Computed values

| compound | space group | functional | result |
|---|---|---|---|
| Cu2NiCo | R3m, #160 | r2SCAN meta-GGA | Vzz(Co) 2.08 ×10²¹ V/m²; quadrupole asymmetry parameter for cobalt 0.00; Co quadrupolar coupling constant CQ (absolute value) 21.1 MHz; highest pure quadrupole resonance frequency of cobalt 4.52 MHz; Vzz(Ni) -0.11 ×10²¹ V/m²; quadrupole asymmetry parameter for nickel 0.00 |
| BaPtAs2O8 | C2/m, #12 | r2SCAN meta-GGA | Vzz(Ba) -16.3 ×10²¹ V/m²; quadrupole asymmetry parameter for barium 0.08; Ba quadrupolar coupling constant CQ (absolute value) 93.0 MHz; highest pure quadrupole resonance frequency of barium 46.5 MHz; Vzz(As) -7.18 ×10²¹ V/m²; quadrupole asymmetry parameter for arsenic 0.02 |
| Nb5Ru6Ge | Immm | r2SCAN meta-GGA | Vzz(Ge) -2.01 ×10²¹ V/m²; quadrupole asymmetry parameter for germanium 0.31; Ge quadrupolar coupling constant CQ (absolute value) 9.54 MHz; highest pure quadrupole resonance frequency of germanium 1.58 MHz |
| ZnRuSr2N | P4/mmm, #123 | r2SCAN meta-GGA | Vzz(Sr) -10.3 ×10²¹ V/m²; quadrupole asymmetry parameter for strontium 0.36; Sr quadrupolar coupling constant CQ (absolute value) 75.9 MHz; highest pure quadrupole resonance frequency of strontium 12.5 MHz; Vzz(Ru) -19.9 ×10²¹ V/m²; quadrupole asymmetry parameter for ruthenium 0.00 |
| Zn2BiKCl8 | R-3, #148 | r²SCAN+rVV10 | Vzz(K) 0.53 ×10²¹ V/m²; quadrupole asymmetry parameter for potassium 0.00; K quadrupolar coupling constant CQ (absolute value) 0.775 MHz; highest pure quadrupole resonance frequency of potassium 0.388 MHz; Vzz(Bi) -1.20 ×10²¹ V/m²; quadrupole asymmetry parameter for bismuth 0.00 |
| ZnGdAsO | P4/nmm, #129 | r2SCAN meta-GGA | Vzz(O) 0.47 ×10²¹ V/m²; quadrupole asymmetry parameter for oxygen 0.00; O quadrupolar coupling constant CQ (absolute value) 0.291 MHz; highest pure quadrupole resonance frequency of oxygen 0.087 MHz |
| Al2Cu3PdHf2 | P3m1, #156 | r2SCAN meta-GGA | Vzz(Pd) -2.89 ×10²¹ V/m²; quadrupole asymmetry parameter for palladium 0.00; Pd quadrupolar coupling constant CQ (absolute value) 46.1 MHz; highest pure quadrupole resonance frequency of palladium 13.8 MHz |
| Li3MoP2O8 | C2/m, #12 | r²SCAN+U | Vzz(Mo) 3.42 ×10²¹ V/m²; quadrupole asymmetry parameter for molybdenum 0.80; Mo quadrupolar coupling constant CQ (absolute value) 1.82 MHz; highest pure quadrupole resonance frequency of molybdenum 0.497 MHz; Vzz(P) -2.62 ×10²¹ V/m²; quadrupole asymmetry parameter for phosphorus 0.04 |
| TlLaCl4 | Pnma | r²SCAN+rVV10 | Vzz(Tl) -4.14 ×10²¹ V/m²; quadrupole asymmetry parameter for thallium 0.59; Vzz(La) -3.42 ×10²¹ V/m²; quadrupole asymmetry parameter for lanthanum 0.49; La quadrupolar coupling constant CQ (absolute value) 17.1 MHz; highest pure quadrupole resonance frequency of lanthanum 3.56 MHz |
| SrHfBr6 | C2/m | r²SCAN+rVV10 | Vzz(Sr) -3.97 ×10²¹ V/m²; quadrupole asymmetry parameter for strontium 0.07; Sr quadrupolar coupling constant CQ (absolute value) 29.3 MHz; highest pure quadrupole resonance frequency of strontium 4.87 MHz; Vzz(Hf) 1.64 ×10²¹ V/m²; quadrupole asymmetry parameter for hafnium 0.58 |
| Y3RhPd2InSn2 | Amm2 | r2SCAN meta-GGA | Vzz(Rh) 8.31 ×10²¹ V/m²; quadrupole asymmetry parameter for rhodium 0.08; Vzz(Pd) 16.8 ×10²¹ V/m²; quadrupole asymmetry parameter for palladium 0.12; Pd quadrupolar coupling constant CQ (absolute value) 269 MHz; highest pure quadrupole resonance frequency of palladium 80.4 MHz |
| BaLaFe2O6 | Fm-3m | r²SCAN+U | Vzz(Ba) 0.26 ×10²¹ V/m²; quadrupole asymmetry parameter for barium 0.00; Ba quadrupolar coupling constant CQ (absolute value) 1.50 MHz; highest pure quadrupole resonance frequency of barium 0.748 MHz; Vzz(La) 0.13 ×10²¹ V/m²; quadrupole asymmetry parameter for lanthanum 0.00 |
| NbRhTe5 | Cmcm | r²SCAN+rVV10 | Vzz(Rh) -4.00 ×10²¹ V/m²; quadrupole asymmetry parameter for rhodium 0.90; Vzz(Nb) -3.09 ×10²¹ V/m²; quadrupole asymmetry parameter for niobium 0.15; Nb quadrupolar coupling constant CQ (absolute value) 23.9 MHz; highest pure quadrupole resonance frequency of niobium 3.97 MHz |
| ZnCaOSe | P63mc, #186 | r2SCAN meta-GGA | Vzz(Se) -3.32 ×10²¹ V/m²; quadrupole asymmetry parameter for selenium 0.00 |
| PbMgCd2F8 | P2/m | r2SCAN meta-GGA | Vzz(Cd) 5.75 ×10²¹ V/m²; quadrupole asymmetry parameter for cadmium 0.32 |
| CsPHSe3 | C2/m, #12 | r²SCAN+rVV10 | Vzz(H) 0.35 ×10²¹ V/m²; quadrupole asymmetry parameter for hydrogen 0.23; H quadrupolar coupling constant CQ (absolute value) 0.024 MHz; highest pure quadrupole resonance frequency of hydrogen 0.019 MHz |
| In3Hf2 | Fdd2, #43 | r2SCAN meta-GGA | Vzz(Hf) -11.4 ×10²¹ V/m²; quadrupole asymmetry parameter for hafnium 0.44; Hf quadrupolar coupling constant CQ (absolute value) 933 MHz; highest pure quadrupole resonance frequency of hafnium 196 MHz |
| C17H19NO2S | Cc, #9 | r²SCAN+rVV10 | Vzz(N) -3.53 ×10²¹ V/m²; quadrupole asymmetry parameter for nitrogen 0.75; N quadrupolar coupling constant CQ (absolute value) 1.74 MHz; highest pure quadrupole resonance frequency of nitrogen 1.63 MHz; Vzz(S) 17.7 ×10²¹ V/m²; quadrupole asymmetry parameter for sulfur 0.82 |
| NaLa2C3O9F | P-6m2, #187 | r2SCAN meta-GGA | Vzz(Na) -0.85 ×10²¹ V/m²; quadrupole asymmetry parameter for sodium 0.00; Na quadrupolar coupling constant CQ (absolute value) 2.14 MHz; highest pure quadrupole resonance frequency of sodium 1.07 MHz; Vzz(La) -5.26 ×10²¹ V/m²; quadrupole asymmetry parameter for lanthanum 0.00 |
| BaO4 | C2, #5 | r2SCAN meta-GGA | Vzz(Ba) -10.1 ×10²¹ V/m²; quadrupole asymmetry parameter for barium 0.46; Ba quadrupolar coupling constant CQ (absolute value) 57.5 MHz; highest pure quadrupole resonance frequency of barium 29.8 MHz |
| Zn9Pd2Ca3 | Immm, #71 | r2SCAN meta-GGA | Vzz(Pd) 4.89 ×10²¹ V/m²; quadrupole asymmetry parameter for palladium 0.36; Pd quadrupolar coupling constant CQ (absolute value) 78.0 MHz; highest pure quadrupole resonance frequency of palladium 22.9 MHz |
| TmNiAl2 | Cmcm | r2SCAN meta-GGA | Vzz(Ni) 2.84 ×10²¹ V/m²; quadrupole asymmetry parameter for nickel 0.20; Ni quadrupolar coupling constant CQ (absolute value) 11.1 MHz; highest pure quadrupole resonance frequency of nickel 5.59 MHz; Vzz(Al) 2.09 ×10²¹ V/m²; quadrupole asymmetry parameter for aluminum 0.16 |
| Ga3Ag6Ca2 | P-62m, #189 | r2SCAN meta-GGA | Vzz(Ca) 0.30 ×10²¹ V/m²; quadrupole asymmetry parameter for calcium 0.00; Ca quadrupolar coupling constant CQ (absolute value) 0.300 MHz; highest pure quadrupole resonance frequency of calcium 0.064 MHz; Vzz(Ga) 4.99 ×10²¹ V/m²; quadrupole asymmetry parameter for gallium 0.17 |
| defect chalcopyrite Al2HgTe4 | - | r²SCAN+rVV10 | Vzz(Te) -22.7 ×10²¹ V/m²; quadrupole asymmetry parameter for tellurium 0.14 |
| ordered K0.875Li0.125Si | Pa-3, #205 | r2SCAN meta-GGA | Vzz(Li) -0.195 ×10²¹ V/m²; quadrupole asymmetry parameter for lithium 0.00; Li quadrupolar coupling constant CQ (absolute value) 0.188 MHz; highest pure quadrupole resonance frequency of lithium 0.094 MHz |
| Cu2MgLaGe2 | P-3m1, #164 | r2SCAN meta-GGA | Vzz(La) 0.04 ×10²¹ V/m²; quadrupole asymmetry parameter for lanthanum 0.00; La quadrupolar coupling constant CQ (absolute value) 0.202 MHz; highest pure quadrupole resonance frequency of lanthanum 0.043 MHz; Vzz(Mg) 0.15 ×10²¹ V/m²; quadrupole asymmetry parameter for magnesium 0.00 |
| NbTi2Te | P4/mmm, #123 | r2SCAN meta-GGA | Vzz(Ti) -4.37 ×10²¹ V/m²; quadrupole asymmetry parameter for titanium 0.00; Ti quadrupolar coupling constant CQ (absolute value) 26.1 MHz; highest pure quadrupole resonance frequency of titanium 5.59 MHz; Vzz(Nb) 15.6 ×10²¹ V/m²; quadrupole asymmetry parameter for niobium 0.00 |
| CsCdAsBr6 | P312 | r²SCAN+rVV10 | Vzz(Cs) -6.09 ×10²¹ V/m²; quadrupole asymmetry parameter for cesium 0.00; Cs quadrupolar coupling constant CQ (absolute value) 0.505 MHz; highest pure quadrupole resonance frequency of cesium 0.108 MHz; Vzz(Cd) 0.56 ×10²¹ V/m²; quadrupole asymmetry parameter for cadmium 0.00 |
| In3Pt2Sc2Ge | Cm, #8 | r2SCAN meta-GGA | Vzz(Ge) 6.21 ×10²¹ V/m²; quadrupole asymmetry parameter for germanium 0.68; Ge quadrupolar coupling constant CQ (absolute value) 29.4 MHz; highest pure quadrupole resonance frequency of germanium 4.71 MHz |
| Ga4PtSc | Cmcm, #63 | r2SCAN meta-GGA | Vzz(Sc) 3.43 ×10²¹ V/m²; quadrupole asymmetry parameter for scandium 0.64; Sc quadrupolar coupling constant CQ (absolute value) 18.3 MHz; highest pure quadrupole resonance frequency of scandium 3.74 MHz |
| AlPoI | P21/c | r²SCAN+rVV10 | Vzz(Al) -0.61 ×10²¹ V/m²; quadrupole asymmetry parameter for aluminum 0.82; Al quadrupolar coupling constant CQ (absolute value) 2.16 MHz; highest pure quadrupole resonance frequency of aluminum 0.587 MHz; Vzz(Po) -24.9 ×10²¹ V/m²; quadrupole asymmetry parameter for polonium 0.73 |
| Ca2SiO4 | C2/c | r2SCAN meta-GGA | Vzz(Si) -2.28 ×10²¹ V/m²; quadrupole asymmetry parameter for silicon 0.60 |